DFT results

According to PBEsol+DMFT, tetragonal Bi₂CoLa₄(1 0 0) (I4/mmm, #139) (7.4-Å-thick slab) has a computed band gap of 0.00 eV.

At the TASK level, tetragonal Al₅Rh₄Ir(1 1 0) (P4/mmm, #123) (8.4-Å-thick slab) shows a computed band gap of 0.00 eV.

At the PBEsol+DMFT level, tetragonal AlNiCo₂(1 0 0) (I4̄m2, #119) (3.6-Å-thick slab) shows a computed band gap of 0.00 eV.

According to HSE03, the (010) surface of Y2Rh2Zn (Immm) (11.6 Å film) has a computed band gap of 0.00 eV.

At the r2SCAN level, Fe6GaGe (Fm-3m) shows a computed band gap of 0.00 eV.

At the optPBE-vdW level, trigonal Cu₂CeLiP₂ (P3̄m1, #164) shows a computed band gap of 0.00 eV.

At the HSE06 level, tetragonal Hg₄MgSe₅ (I4̄m2, #119) shows a computed band gap of 0.42 eV.

According to r2SCAN, orthorhombic Ga₅Rh₆Sc (Cmmm, #65) has a computed band gap of 0.00 eV.

According to HSE06, orthorhombic In₄IrLa(0 0 1) (Pmma, #51) (7.4-Å-thick slab) has a computed band gap of 0.00 eV.

At the HISS level, a film with its surfaces parallel to the (010) planes of SnNi₂Y₂ (~11 Å thick) shows a computed band gap of 0.00 eV.

At the LDA level, tetragonal HgTl₂SiTe₄(0 0 1) (I4̄2m, #121) (10.5-Å-thick slab) shows a computed band gap of 0.00 eV.

At the HSE06 level, the (001) surface of Ir2Ni (Pnma) (7.9 Å film) shows a computed band gap of 0.00 eV.

According to HSE06, trigonal Cu₂ThP₂ (P3̄m1, #164) has a computed band gap of 0.56 eV.

According to SCAN0, orthorhombic CdCu₂GeS₂Se₂ (Fmm2, #42) has a computed band gap of 2.12 eV.

According to PBEsol, cubic Cu₄AuHf (F4̄3m, #216) has a computed band gap of 0.00 eV.

At the r2SCAN level, the (11-20) surface of HgZn3S3Se (R3m) (9.8 Å film) shows a computed band gap of 1.88 eV.

At the r2SCAN+rVV10 level, the (110) surface of Mn2ZnGa (Fm-3m) (4.1 Å film) shows a computed band gap of 0.00 eV.

At the HISS level, a (10-10) film of Y3Sb2Te (about 11 Å thick ({211} on the underlying cubic axes)) shows a computed band gap of 0.00 eV.

At the MS2 level, hexagonal CuBaAs (P6̄m2, #187) (remark: doubtful: the gap is so narrow that the bands may be crossed or inverted) shows a computed band gap of 0.04 eV.

According to HSE06, cubic Ga₄As₃N (Pm3̄m, #221) has a computed band gap of 0.00 eV.

According to PBEsol, monoclinic Zn₃MgS₂Se₂ (Pm, #6) has a computed band gap of 1.71 eV.

At the r2SCAN level, Cu12Al3Ag (C2/m) shows a computed band gap of 0.00 eV.

At the PBEsol level, RbBiF6 (R-3) shows a computed band gap of 3.14 eV.

At the HSE12s level, monoclinic Zr₄AsSeS₄ (Cm, #8) shows a computed band gap of 0.00 eV.